α-cristobalite SiO2(101) slab with single (Q3) silanols at a coverage of 4.9 nm⁻², C atom (in C2H6AlO3; bonded to 2 H, O and Al) of the adsorbed product of the step O-AlMe2* + O3 → O-AlMe(CH2-OOOH)* (earlier: AlMe3 monomer binds at O-H and loses Me as CH4), 0.61 nm⁻² coverage / PBEsol ΔSCF on r2SCAN+rVV10 geometries (remark: its lab check passed, but had no case like this; the product may have lower forms) / C 1s core ionization energy (relative to the vacuum level of the surface with no adsorbate, calibrated using one experimental peak): 290.75 eV
F/Si(100)-(2×1) (1 ML, one F per dimer atom), C atom (in C5H13AlO; bonded to H, O and 2 C) of reacted AlMe2(OiPr) (turned into C5H13AlFO (with F from the slab, on Si)), 0.85 nm⁻² coverage / r2SCAN ΔSCF on r2SCAN+rVV10 geometries (remark: its lab check passed, but had no case like this; other products may be lower; less sure, as electrons probably drifted into a level that the hole pulls down) / C 1s core ionization energy (relative to the vacuum level of the surface with no adsorbate, calibrated using one experimental peak): 292.84 eV
pristine RuAl (110) facet, C atom (in C8H10O2Ru; bonded to 3 C and Ru; one of 2 alike) of reacted tricarbonyl(2,3-dimethylbutadiene)ruthenium (split into C8H10O2Ru (on Al and Ru) and CO (on Ru)), 1.00 nm⁻² coverage / PBEsol ΔSCF on r2SCAN+rVV10 geometries (remark: its lab check passed, but had no case like this; other products may be lower; a charge-transfer final state, so the main line may lie higher) / C 1s core-level binding energy relative to EF (calibrated against one experimental peak): 284.49 eV
clean Pt(111), C atom (in C3H9Si; bonded to 3 H and Si; one of 3 alike) of the adsorbed product of the step SiMe3(NMe2) → SiMe3* + NMe2*, 0.94 nm⁻² coverage / RPBE ΔSCF on r2SCAN+rVV10 geometries (remark: its lab check passed, but had no case like this; the program warned about the relaxation's electronic state; the product may have lower forms) / C 1s core-level binding energy relative to EF (calibrated against one experimental peak): 283.20 eV
gaseous 4-methylamino-3-penten-2-one (Hacnac), C atom (bonded to 3 H and N), isolated gas-phase molecule / RPBE ΔSCF on r2SCAN+rVV10 geometries / C 1s binding energy (referenced to the vacuum level, calibrated to one measured line): 291.87 eV / C 1s core-level shift with respect to C bound to 4 H atoms in gaseous CH4: 1.03 eV
clean Ru(0001), C atom (bonded to 3 H and Si; one of 2 alike) of intact adsorbed SiMe2(NMe2)2, 0.99 nm⁻² coverage / RPBE ΔSCF on r2SCAN+rVV10 geometries (remark: its lab check passed, but had no case like this; the hole is probably overscreened in this small cell) / C 1s core-level binding energy relative to EF (calibrated against one experimental peak): 284.48 eV
pristine NiAl (110) facet, C atom (bonded to 2 H, C and S) of intact adsorbed BuSH, 1.08 nm⁻² coverage / RPBE ΔSCF on r2SCAN+rVV10 geometries (remark: its lab check passed, but had no case like this) / C 1s core-level binding energy relative to EF (calibrated against one experimental peak): 285.21 eV
(-111)-oriented monoclinic HfO2 after surface hydroxylation (2.3 × 10¹⁴ terminal and 2.3 × 10¹⁴ bridging OH groups/cm²), C atom (in C10H10ClHf; bonded to H, 2 C and Hf; one of 10 alike) of the adsorbed product of the step O-H* + HfCp2Cl2 → O-Hf(C5H5)2Cl* + HCl, 0.76 nm⁻² coverage / r2SCAN ΔSCF on r2SCAN+rVV10 geometries (remark: its lab check passed, but had no case like this; the product may have lower forms) / C 1s core ionization energy (relative to the vacuum level of the surface with no adsorbate, calibrated using one experimental peak): 289.94 eV
clean W(110), C atom (in C4F3; bonded to 2 C, and to 3 W of the surface) of reacted hexafluorobutadiene (split into 3 × F (on W) and C4F3 (on W)), 0.88 nm⁻² coverage / PBEsol ΔSCF on r2SCAN+rVV10 geometries (remark: its lab check passed, but had no case like this; other products may be lower) / C 1s core-level binding energy relative to EF (calibrated against one experimental peak): 284.34 eV
adsorbate-free CoSi2(111) cut to expose an intact Si-Co-Si sandwich layer, C atom (in C3H5O; bonded to 3 H and C) of reacted EtCOOH (split into C3H5O (on Co and Si) and OH (on Si)), 0.91 nm⁻² coverage / r2SCAN ΔSCF on r2SCAN+rVV10 geometries (remark: its lab check passed, but had no case like this; other products may be lower) / C 1s core-level binding energy relative to EF (calibrated against one experimental peak): 284.39 eV
hydroxylated α-Al2O3(0001) (15.3 bridging OH/nm²), C atom (in C10H14IrO4; bonded to 3 H and C; one of 4 alike) of the adsorbed product of the step O-H* + Ir(acac)3 → O-Ir(acac)2* + Hacac, 0.73 nm⁻² coverage / HSE06 ΔSCF on r2SCAN+rVV10 geometries (remark: its lab check passed, but had no case like this; the product may have lower forms) / C 1s core ionization energy (relative to the vacuum level of the surface with no adsorbate, calibrated using one experimental peak): 289.40 eV
gaseous (diethylamino)trimethylsilane (SiMe3(NEt2)), C atom (bonded to 3 H and Si; one of 3 alike), isolated gas-phase molecule / r2SCAN ΔSCF on r2SCAN+rVV10 geometries / C 1s binding energy (referenced to the vacuum level, calibrated to one measured line): 289.56 eV / C 1s core-level shift with respect to C bound to 4 H atoms in gaseous CH4: -1.28 eV / C 1s BE shift, initial-state part (reference: C bonded to 4 H in gas-phase CH4): -0.32 eV / final-state term of ΔBE(C 1s) vs. gas-phase CH4 (reference C bonded to 4 H): -0.96 eV
amorphous InGaZnO4 with 6.9 OH per nm², C atom (in C4H10Al; bonded to 3 H and C; C-C 1.54 Å) of reacted AlEt3 (split into C4H10Al (on O) and C2H5 (on Ga)), coverage 0.86 per nm² / PBEsol ΔSCF on r2SCAN+rVV10 geometries (remark: its lab check passed, but had no case like this; one small patch, and a learned potential made the glass; the surface is metastable, as it has a lower form; other products may be lower) / C 1s core ionization energy (relative to the vacuum level of the surface with no adsorbate, calibrated using one experimental peak): 289.82 eV
gaseous bis(trimethylsilyl)tellurium (Te(SiMe3)2), C atom (bonded to 3 H and Si; one of 6 alike), isolated gas-phase molecule / HSE06 ΔSCF on r2SCAN+rVV10 geometries (remark: its lab check passed, but lacked some of these elements) / C 1s binding energy (referenced to the vacuum level, calibrated to one measured line): 289.75 eV / C 1s core-level shift with respect to C bound to 4 H atoms in gaseous CH4: -1.09 eV
pristine NiSi(010) in the Pnma setting with b as the smallest lattice parameter, C atom (in C2H5Zn; bonded to 2 H, C and Zn, and to Ni of the surface) of reacted ZnEt2 (split into C2H5Zn (on Ni and Si) and C2H5 (on Si)), 0.44 nm⁻² coverage / r2SCAN ΔSCF on r2SCAN+rVV10 geometries (remark: its lab check passed, but had no case like this; the thin slab distorts; the surface is metastable, as it has a lower form; other products may be lower) / C 1s core-level binding energy relative to EF (calibrated against one experimental peak): 283.37 eV
clean Mo(110), C atom (bonded to 2 O, and to 2 Mo of the surface) of intact adsorbed CO2, 0.89 nm⁻² coverage / RPBE ΔSCF on r2SCAN+rVV10 geometries (remark: at best metastable, as a reacted form is lower) / C 1s core-level binding energy relative to EF (calibrated against one experimental peak): 285.55 eV